Simulation summary

Within PBEsol+DMFT, a neutral Co-site vacancy (VCo) in Al4CuCo (space group No. 156) (supercell size: 24 atoms) is found to have a largest lasting moment of a d shell in the paramagnet of 0.288 μB and a largest instantaneous moment of a d shell of 1.348 μB.
Within r²SCAN+rVV10, the (100) facet of Pd7Fe5 (space group No. 12) (19.8 Å slab) is found to have a density of states within about 0.2 eV of the Fermi level of 0.650 states/eV per atom, a spin polarisation near the Fermi level of -59.78 % and a largest spin moment on one atom of 3.476 μB.
Bi at the Mg position (BiMg) (site 2 of 2) in ZnMg2S3 (space group No. 9) (1 out of 12) was studied in r2SCAN, where its net spin moment of the cell equals 1 μB and its largest spin moment on one atom equals 0.304 μB.
The (100) facet of Al2ScSi (space group No. 119) (9.7 Å slab) was studied in optB88-vdW (remark: doubtful: it includes the strain energy of another functional's geometry), where its surface energy equals 1.3 J/m².
Within r2SCAN, a neutral Pt-on-Ge antisite (PtGe) in PtZr6Ge2 (space group No. 157) (supercell size: 27 atoms) is found to have a mean outward shift of the defect site's first shell of neighbours of 0.033 Å and a largest shift of a host atom of 0.221 Å.
Within HSE06, Sn substituting for Ga in CaPtPdGa2 (space group I-4m2) (1 in 10) is found to have a density of states within about 0.4 eV of the Fermi level of 0.412 states/eV per atom.
Tl2LaRbBr6 (space group No. 146) was studied in rVV10 (remark: doubtful: it relaxed to a cell whose proportions differ from the given one's by over 8%), where its bulk modulus equals 12 GPa.
Au at the Cu position (AuCu) (site 1 of 2) in ZnCu6Pt (space group No. 187) (1 out of 18) was studied in HISS, where its density of states within about 0.4 eV of the Fermi level equals 0.243 states/eV per atom.
The (010) facet of ordered MgHf0.5Zr1.5N3 (space group No. 12) (9.5 Å slab) was studied in r2SCAN, where its work function equals 2.9 eV.
Within PBEsol+DMFT, V2AlC MAX phase (space group P63/mmc) is found to have a largest lasting moment of a d shell in the paramagnet of 0.130 μB and a largest instantaneous moment of a d shell of 1.787 μB.
Within PBEsol, a (001) film of RuIr3Co (about 10 Å thick (on the ordered crystal's own axes), with Ni for the outermost Ir) is found to have a density of states within about 0.2 eV of the Fermi level of 1.460 states/eV per atom, a spin polarisation near the Fermi level of -2.54 % and a largest spin moment on one atom of 1.331 μB.
Within LDA, the (100) facet of In2Ag3Ca2 (space group No. 12) (5.1 Å slab) (remark: doubtful: it includes the strain energy of another functional's geometry) is found to have a surface energy of 0.9 J/m².
BaTa4O6 (space group P4/mmm) was studied in optB86b-vdW, where its density of states within about 0.4 eV of the Fermi level equals 0.208 states/eV per atom.
Within r2SCAN, a neutral Hf-on-Ta antisite (HfTa) in a sheet of TaHf2Se6 (supercell size: 36 atoms) is found to have a work function of 5.0 eV.
The (101) facet of RuVNb4 (space group No. 123) (9.0 Å slab) was studied in BLYP, where its density of states within about 0.2 eV of the Fermi level equals 0.991 states/eV per atom.
The (100) facet of ZnRh2Nb (space group No. 139) (8.1 Å slab) was studied in HSE06, where its work function equals 4.4 eV.
Within WC, the (11-20) facet of ordered In0.5Ga0.5P (space group No. 166) (4.0 Å slab) is found to have an electron affinity of 4.1 eV.
Within PBEsol, Mg at the Ag position (MgAg) in AgAu5 (space group No. 123) (1 out of 4) is found to have a substitution energy of -1.3 eV.
As substituting for In in CuAu-ordered CuInS2 (space group P-4m2) (1 in 8) was studied in optB86b-vdW, where its calculated widest gap near the Fermi level equals 0.499 eV and its calculated gap between filled and empty levels equals 0.499 eV. In experiments on undoped CuInS2 (chalcopyrite, I-42d), the band gap is 1.5 eV.
In8Sr4O15N (space group No. 6) was studied in r2SCAN, where its largest spin moment on one atom equals 0.747 μB.
Al at the Ga position (AlGa) in Ga2ZnMgSr (space group No. 119) (Al doping level: 25%) was studied in HSE06, where its density of states within about 0.4 eV of the Fermi level equals 0.374 states/eV per atom.
Within PBEsol, Hf at the La position (HfLa) in ordered Cs0.5Rb0.5LaO2 (space group No. 187) (1 out of 8) is found to have a substitution energy of 1.0 eV.
The (11-20) facet of CuRh3 (space group No. 187) (6.7 Å slab) was studied in HSE12, where its density of states within about 0.2 eV of the Fermi level equals 0.703 states/eV per atom.
Ge at the Si position (GeSi) (next to 3 Hf and 6 Pt) in Pt4HfScSi2 (space group No. 38) (Ge doping level: 25%) was studied in rMS-RPBEl, where its density of states within about 0.4 eV of the Fermi level equals 0.329 states/eV per atom.